Simulation summary

Ga on Si's site next to Sn on Si's site in diamond cubic Si in Fd-3m (charge 0, spin 1/2, about C3v symmetry, nucleus: Si with 3 Si at 2.34 to 2.36 Å and 1 Ga at 2.36 Å, 3.94 Å from the atom with the most spin, mean of 3 alike) was studied in DD-PBE0 on HSE06 geometries (remark: probably depends on the cell's size; the isotropic part lacks core polarization), where its isotropic HFCC of ²⁹Si equals 0.80 MHz and its silicon-29 dipolar hyperfine coupling constant (A∥ − A_iso)/2 equals -3.01 MHz.

The B–N complex (BC–NC) in 4H-SiC in P6_3mc, No. 186 (4H polytype, charge +1, spin 1/2, on the hexagonal site of C and the quasi-cubic site of C, about C1 symmetry, nucleus: Si with 3 C at 1.87 to 1.91 Å and 1 B at 1.98 Å, 1.98 Å from the atom with the most spin) was studied in r²SCAN on HSE06 geometries (remark: the isotropic part lacks core polarization), where its isotropic HFCC of ²⁹Si equals 1.27 MHz and its silicon-29 dipolar hyperfine coupling constant (A∥ − A_iso)/2 equals -9.61 MHz.

Within PBEsol on HSE06 geometries, F on O's site next to F on O's site in α-quartz SiO2 in P3221 (charge -1, spin 1/2, about C1 symmetry, nucleus: Si with 3 O at 1.65 to 1.68 Å and 1 Si at 2.35 Å, 2.35 Å from the atom with the most spin) (remark: this charge is never the stable one; the isotropic part lacks core polarization) is found to have an isotropic HFCC of ²⁹Si of -507 MHz and a silicon-29 dipolar hyperfine coupling constant (A∥ − A_iso)/2 of -21.8 MHz.

Within PBEsol on HSE06 geometries, Mn on Si's site in β-Si3N4 in P63/m (charge -2, spin 5/2, about Cs symmetry, nucleus: Si with 4 N at 1.64 to 1.75 Å, 3.1 Å from the atom with the most spin) (remark: the isotropic part lacks core polarization) is found to have an isotropic HFCC of ²⁹Si of -3.50 MHz and a silicon-29 dipolar hyperfine coupling constant (A∥ − A_iso)/2 of -0.40 MHz.